bare α-Al2O3 (0001) substrate, adsorbed product of the step SiH3* → SiH2* + H* (earlier: SiH3(NiPr2) dissociates at its bond to NiPr2), coverage 0.73 per nm² by r2SCAN on r2SCAN+rVV10 geometries (remark: the product may have lower forms) → shift of the vacuum level by the adsorbate (relative to the adsorbate-free surface) 0.28 eV
pristine (110) facet of rutile-type TiO2, adsorbed product of the step SiH3(NiPr2) → SiH3* + NiPr2*, coverage 0.87 per nm² by r2SCAN on r2SCAN+rVV10 geometries (remark: the product may have lower forms) → shift of the vacuum level by the adsorbate (relative to the adsorbate-free surface) -1.08 eV
hydroxylated w-ZnO(10-10), 3.0 OH_t + 3.0 OH_b + 3.0 H2O per nm², adsorbed product of the step O-H* + BCl3 → O-BCl2* + HCl, coverage 0.75 per nm² by r2SCAN on r2SCAN+rVV10 geometries (remark: the product may have lower forms) → shift of the vacuum level by the adsorbate (relative to the adsorbate-free surface) 0.36 eV
clean m-ZrO2(-111), intact adsorbed dicobalt hexacarbonyl tert-butylacetylene, coverage 0.75 per nm² by r2SCAN on r2SCAN+rVV10 geometries (remark: at best metastable, as a reacted form is lower) → shift of the vacuum level by the adsorbate (relative to the adsorbate-free surface) 0.08 eV
F-terminated amorphous HfO2 (6.7 F nm⁻²), intact adsorbed BF3, coverage 0.84 per nm² by r2SCAN on r2SCAN+rVV10 geometries (remark: one small patch, and a learned potential made the glass; the surface is metastable, as it has a lower form) → shift of the vacuum level by the adsorbate (relative to the adsorbate-free surface) 0.42 eV
(0001) face of hexagonal-phase La2O3 after hydroxylation, with OH at an areal density of 10.0 nm⁻², reacted SiH2I2 (split into H2ISi (on O) and I (on La)), coverage 0.83 per nm² by r2SCAN on r2SCAN+rVV10 geometries (remark: one of several forms of this termination; the surface is metastable, as it has a lower form; other products may be lower) → shift of the vacuum level by the adsorbate (relative to the adsorbate-free surface) 1.52 eV
F-covered Si(100)-p(2×1) with all dimers doubly occupied (one F per dimer Si), intact adsorbed AlCl3, coverage 0.85 per nm² by r2SCAN on r2SCAN+rVV10 geometries (remark: at best metastable, as a reacted form is lower) → shift of the vacuum level by the adsorbate (relative to the adsorbate-free surface) 0.16 eV
bare GaAs(110), reacted SiHCl3 (split into Cl2HSi (on As) and Cl (on Ga)), coverage 0.74 per nm² by r2SCAN on r2SCAN+rVV10 geometries (remark: other products may be lower) → shift of the vacuum level by the adsorbate (relative to the adsorbate-free surface) 0.28 eV